Computed values

Ag4Cd2SiGeSe4Te4 in C2 / DFT (PBEsol) / formation energy: -0.19 eV atom⁻¹